According to AM05+U, MgZn3Cd2O6 (space group Cm) (remark: doubtful) has a hole effective mass m$_{h}$* harmonically averaged over directions of 0.629 m_e. At the PBEsol level, CdGa$_{4}$MgO$_{8}$ (space group No. 216) (remark: doubtful) shows a hole effective mass m$_{h}$* harmonically averaged over directions of 3.069 m_e. At the PBE level, Li2TaNbO6 (space group C2) shows a hole effective mass m$_{h}$* harmonically averaged over directions of 1.605 m_e. At the PBE level, AlGa$_{2}$InO$_{8}$Zn$_{2}$ (space group No. 6) (remark: doubtful) shows a hole effective mass m$_{h}$* harmonically averaged over directions of 1.192 m_e. At the LDA level, an isolated sheet of Br$_{3}$Cr (space group No. 148) (number of layers: 2) shows a hole effective mass m$_{h}$* harmonically averaged over directions of 2.473 m_e and a max. atomic spin moment m$_{s}$ of 2.774 Bohr magnetons. According to LAK, GeHf2N4 (space group P21/m) (remark: doubtful) has a hole effective mass m$_{h}$* harmonically averaged over directions of 1.334 m_e. At the mBJ level, Ge$_{2}$MgO$_{6}$Zn (space group No. 8) (remark: doubtful) shows a hole effective mass m$_{h}$* harmonically averaged over directions of 2.422 m_e. According to rSCAN, MgZnAl4O8 (space group F-43m) (remark: doubtful) has a hole effective mass m$_{h}$* harmonically averaged over directions of 1.134 m_e.